Calculated properties

Formula  Symmetry  Theory  Total magnetic moment per atom [Bohr magnetons per atom]  experiment
Y2Mn5Co12  R-3m  DFT (r2SCAN)  1.90  -
wolframite indium orthotantalate  -  r2SCAN+rVV10  0.00  -
Y3AlN  Pm-3m  DFT (PBEsol)  0.00  -
SrMgP2O7 (strontium magnesium diphosphate)  P21/c  DFT (r2SCAN)  0.00  -
Fe3Al (triiron aluminide)  Fm-3m  DFT (r2SCAN)  1.86  saturation moment per atom = 1.3 μB
Na2Te4O9 (disodium tetratellurite)  P-1  hybrid DFT (HSE06)  0.00  -
miassite (Rh17S15)  -  DFT (r2SCAN)  0.00  -
Y15Ag16BiSe32  P1  hybrid DFT (HSE06)  0.00  -
HfSiO4 (hafnium(IV) silicate)  F-43m  DFT (r2SCAN)  0.00  -
WIr31  Pm-3m  DFT (r2SCAN)  0.00  -
RaPd6Ga4  P-6m2  DFT (r2SCAN)  0.00  -
ordered In2Se0.5S2.5  P3m1  r2SCAN+rVV10  0.00  -
CaPb16Zn3Ti4Nb8O48  Cm  DFT (r2SCAN)  0.00  -
VFeB  P-62m  DFT (r2SCAN)  0.00  -
K4CdCl6 (tetrapotassium cadmium hexachloride)  R-3c  r2SCAN+rVV10  0.00  -
ordered Ta0.5Nb0.5O2  C2/m  hybrid DFT (HSE06)  0.00  -